Si2O3Cl2 [R-3, no. 148] / r2SCAN+rVV10 / ΔEf: -2.46 eV/atom
aluminium antimonate [P21/c, no. 14] / PBE0 / calculated band gap Eg: 4.69 eV
MgAl3SnN5 [P21] / r2SCAN / compression modulus: 177 GPa
Ca2Rh12As7 [P-6, no. 174] / r2SCAN+rVV10 / ΔEf: -0.71 eV/atom
6H-Ba3InRu2O9 / r2SCAN / net magnetic moment μ: 0.00 μB per atom
TiHg2 [I4/mmm, no. 139], (001) surface / r2SCAN / WF: 3.96 eV
PaPt8 [I4/mmm, no. 139] / r2SCAN / compression modulus: 241 GPa
ε-Bi2O3 [Pccn] / r2SCAN / ΔEf: -1.28 eV/atom [expt.: Bi2O3 (monoclinic, P21/c): formation enthalpy -574 kJ/mol, or -1.19 eV/atom (298 K)]
La4Mg3MnBi4 [P-42m, no. 111] / r2SCAN+rVV10 / ΔEf: -0.62 eV/atom
BaPdO2 [Pnma, no. 62] / HSE06 / calculated band gap Eg: 3.32 eV
Sr5PtBi3 [P63/mcm, no. 193] / r2SCAN+rVV10 / crystallographic density Dx: 6.76 g/cc / formation energy ΔEcp relative to the most competing phases: 53 meV atom⁻¹ / energy of cohesion: 3.64 eV/atom / DOS at EF: 0.63 per eV per atom
Re3Co [P63/mmc, no. 194], (20-21) surface / r2SCAN / γ_surf: 3.45 J m⁻²
CsB2C4N [Amm2, no. 38], (100) surface / r2SCAN+rVV10 / WF: 1.51 eV
La3In5O12 [Ia-3d] / DD-r2SCANH with spin-orbit coupling / calculated band gap Eg: 4.60 eV
ω-hafnium metal, (21-31) surface / r2SCAN / γ_surf: 2.15 J m⁻²
Rb2Cl [P-3m1, no. 164] / r2SCAN+rVV10 / crystallographic density Dx: 2.20 g/cc / energy of cohesion: 2.45 eV/atom / DOS at EF: 0.287 per eV per atom
Ag3Ge5As4P2 [I-42m, no. 121] / r2SCAN / calculated band gap Eg: 0.70 eV
In2TeO5 [Pnma, no. 62], (001) surface / r2SCAN / γ_surf: 0.61 J m⁻²
GdAgMg14Se16 [Fmm2] / r2SCAN (remark: the magnetic order is undecided) / highest magnetic moment on any atom: 0.90 Bohr magnetons / volume magnetization μ0M: 0.02 T
UW9O30 [P2/c, no. 13] / HSE06 / net magnetic moment μ: 0.00 μB per atom
BaInI3 [Pnma, no. 62] / r2SCAN / crystallographic density Dx: 4.84 g/cc / formation energy ΔEcp relative to the most competing phases: 40 meV atom⁻¹ / energy of cohesion: 3.07 eV/atom
La3Ta3N8 [Pc, no. 7] / HSE06 / calculated band gap Eg: 0.54 eV
Ti2FeHg2 [I4/mmm, no. 139] / r2SCAN / surface energy weighted by Wulff facet area fractions: 1.04 J m⁻² / fractional area of the dominant set of symmetry-equivalent faces on the Wulff polyhedron: 38 % / flatness of the minimum-surface-energy crystal shape: 1.53 / elongation of the Wulff shape: 1 / sphericity of the Wulff shape: 0.89 / formation energy of a 5 nm nanoparticle: 0.071 eV/atom
Tm2O2(CN2) [P-3m1, no. 164] / r2SCAN+rVV10 / crystallographic density Dx: 7.43 g/cc / formation energy ΔEcp relative to the most competing phases: -63 meV atom⁻¹